First-principles data

We ran r²SCAN with HSE06 band edges on a Hf interstitial in Hf2N2S [P-3m1] (under the most favorable growth conditions for the defect) (remark: further charges may be stable) and found that its formation energy in the +4 charge state with the Fermi level at the valence band maximum is 2.37 eV, its formation energy in the +3 charge state with the Fermi level at the valence band maximum is 2.92 eV, its formation energy in the +2 charge state with the Fermi level at the valence band maximum is 3.52 eV, its formation energy in the +1 charge state with the Fermi level at the valence band maximum is 4.82 eV and its formation energy in the 0 charge state with the Fermi level at the valence band maximum is 6.10 eV.
We ran r²SCAN with HSE06 band edges on a F atom occupying an O lattice site in RbZn2(BO3)Cl2 [R32] (under the most favorable growth conditions for the defect) and found that its formation energy in the +1 charge state with the Fermi level at the valence band maximum is -2.01 eV, its formation energy in the 0 charge state with the Fermi level at the valence band maximum is 2.33 eV and its formation energy in the -1 charge state with the Fermi level at the valence band maximum is 5.91 eV.
We ran r²SCAN with HSE06 band edges on the Si vacancy in MgAl2SiN4 [I-42m] (under the most favorable growth conditions for the defect) (remark: further charges may be stable) and found that its formation energy in the +4 charge state with the Fermi level at the valence band maximum is 3.27 eV, its formation energy in the +3 charge state with the Fermi level at the valence band maximum is 3.74 eV, its formation energy in the +2 charge state with the Fermi level at the valence band maximum is 4.81 eV, its formation energy in the +1 charge state with the Fermi level at the valence band maximum is 6.78 eV, its formation energy in the 0 charge state with the Fermi level at the valence band maximum is 9.13 eV and its formation energy in the -1 charge state with the Fermi level at the valence band maximum is 10.62 eV.
When a N atom occupying a Se lattice site in Cu2In2SeS3 [C2] (under the most favorable growth conditions for the defect) is calculated with r²SCAN with HSE06 band edges, the formation energy in the 0 charge state with the Fermi level at the valence band maximum is 3.27 eV and the formation energy in the -1 charge state with the Fermi level at the valence band maximum is 3.31 eV.
When a Mg atom occupying a Sc lattice site in yttrium scandium selenide YSc3Se6 [P21/m] (site 2e, (x, y, z) = (0.17, 0.25, 0.6), μ limit with the lowest defect E_form) is calculated with r²SCAN with HSE06 band edges, the formation energy in the 0 charge state with the Fermi level at the valence band maximum is 0.48 eV and the formation energy in the -1 charge state with the Fermi level at the valence band maximum is 0.50 eV.
We ran r²SCAN+rVV10 with HSE06 band edges on a Li atom occupying a Sr lattice site in Sr3Te2S [I4/mmm] (under growth conditions most conducive to the defect, on the 2a site at (0, 0, 0)) (remark: further charges may be stable) and found that its formation energy in the +1 charge state with the Fermi level at the valence band maximum is 1.96 eV, its formation energy in the 0 charge state with the Fermi level at the valence band maximum is 1.25 eV and its formation energy in the -1 charge state with the Fermi level at the valence band maximum is 1.47 eV.
When Sn on Bi's site in LaBiCu2O2Se2 [P4mm] (in the growth that favours it most) is calculated with r²SCAN with HSE06 band edges, the formation energy in the 0 charge state with the Fermi level at the valence band maximum is 2.24 eV and the formation energy in the -1 charge state with the Fermi level at the valence band maximum is 2.25 eV.
We ran r²SCAN+rVV10 with HSE06 band edges on the Sr vacancy in strontium aluminum antimonide Sr3AlSb3 [Cmce] (at (0, 0.19, 0.15), Wyckoff 8f, defect E_form minimized over allowed chemical potentials) (remark: further charges may be stable) and found that its formation energy in the +2 charge state with the Fermi level at the valence band maximum is 2.79 eV, its formation energy in the -1 charge state with the Fermi level at the valence band maximum is 2.26 eV and its formation energy in the -2 charge state with the Fermi level at the valence band maximum is 2.65 eV.
When a Li atom occupying a Be lattice site in cadmium beryllium selenide Cd3BeSe4 [P-43m] (under the most favorable growth conditions for the defect) is calculated with r²SCAN+rVV10 with HSE06 band edges (remark: further charges may be stable), the formation energy in the +1 charge state with the Fermi level at the valence band maximum is 1.18 eV and the formation energy in the -1 charge state with the Fermi level at the valence band maximum is 1.08 eV.
When a Ba atom occupying a K lattice site in KBOF2 [P21/c] (site 4e, (x, y, z) = (0.35, 0.72, 0.85), μ limit with the lowest defect E_form) is calculated with r²SCAN with HSE06 band edges (remark: further charges may be stable), the formation energy in the +1 charge state with the Fermi level at the valence band maximum is -3.87 eV and the formation energy in the 0 charge state with the Fermi level at the valence band maximum is 2.74 eV.
When the Ti vacancy in lead titanium oxide PbTi3O7 [P21/m] (site 2e, (x, y, z) = (0.25, 0.25, 0.66), μ limit with the lowest defect E_form) is calculated with r²SCAN with HSE06 band edges (remark: further charges may be stable), the formation energy in the +2 charge state with the Fermi level at the valence band maximum is 4.20 eV, the formation energy in the 0 charge state with the Fermi level at the valence band maximum is 5.01 eV, the formation energy in the -1 charge state with the Fermi level at the valence band maximum is 5.57 eV, the formation energy in the -2 charge state with the Fermi level at the valence band maximum is 6.10 eV, the formation energy in the -3 charge state with the Fermi level at the valence band maximum is 7.13 eV and the formation energy in the -4 charge state with the Fermi level at the valence band maximum is 7.83 eV.
We ran r²SCAN with HSE06 band edges on a Mg interstitial in magnesium titanium nitride Mg4TiN4 [P-1] (under the most favorable growth conditions for the defect) (remark: further charges may be stable) and found that its formation energy in the +2 charge state with the Fermi level at the valence band maximum is -0.34 eV, its formation energy in the +1 charge state with the Fermi level at the valence band maximum is 1.57 eV and its formation energy in the 0 charge state with the Fermi level at the valence band maximum is 4.22 eV.
We ran r²SCAN with HSE06 band edges on La vacancy in La2Cu2O2TeS [P4mm] (site 1a at 0 0 0, in the growth that favours it most) (remark: further charges may be stable) and found that its formation energy in the -3 charge state with the Fermi level at the valence band maximum is 3.64 eV.
When H at an interstitial site in cesium lithium mercury telluride CsLiHgTe2 [I-4m2] (under the most favorable growth conditions for the defect) is calculated with r²SCAN+rVV10 with HSE06 band edges, the formation energy in the +1 charge state with the Fermi level at the valence band maximum is 0.80 eV and the formation energy in the -1 charge state with the Fermi level at the valence band maximum is 3.43 eV.
We ran r²SCAN+rVV10 with HSE06 band edges on H at an interstitial site in potassium lithium indium arsenide K2LiInAs2 [Cmce] (under the most favorable growth conditions for the defect) and found that its formation energy in the +1 charge state with the Fermi level at the valence band maximum is 0.67 eV and its formation energy in the -1 charge state with the Fermi level at the valence band maximum is 2.78 eV.
We ran r²SCAN+rVV10 with HSE06 band edges on a Mg atom occupying an Y lattice site in rubidium yttrium scandium telluride Rb2YScTe4 [P2/m] (under the most favorable growth conditions for the defect) (remark: further charges may be stable) and found that its formation energy in the 0 charge state with the Fermi level at the valence band maximum is 0.90 eV and its formation energy in the -1 charge state with the Fermi level at the valence band maximum is 1.05 eV.
When a N atom occupying a S lattice site in cooperite (platinous sulfide) (under the most favorable growth conditions for the defect) is calculated with r²SCAN with HSE06 band edges, the formation energy in the +1 charge state with the Fermi level at the valence band maximum is 3.29 eV, the formation energy in the 0 charge state with the Fermi level at the valence band maximum is 3.43 eV and the formation energy in the -1 charge state with the Fermi level at the valence band maximum is 4.01 eV.
When the Li vacancy in LiVO2(TeO3) [P212121] (under the most favorable growth conditions for the defect) is calculated with r²SCAN with HSE06 band edges, the formation energy in the -1 charge state with the Fermi level at the valence band maximum is 2.91 eV.
When an As atom occupying a Ge lattice site in delta-germanium disulphide (under the most favorable growth conditions for the defect) is calculated with r²SCAN+rVV10 with HSE06 band edges, the formation energy in the +1 charge state with the Fermi level at the valence band maximum is -0.50 eV, the formation energy in the 0 charge state with the Fermi level at the valence band maximum is 1.21 eV and the formation energy in the -1 charge state with the Fermi level at the valence band maximum is 3.28 eV.
When an Al atom occupying a Mg lattice site in 1:2 ordered perovskite barium magnesium niobium oxide (under the most favorable growth conditions for the defect) is calculated with r²SCAN with HSE06 band edges (remark: further charges may be stable), the formation energy in the +1 charge state with the Fermi level at the valence band maximum is -3.67 eV.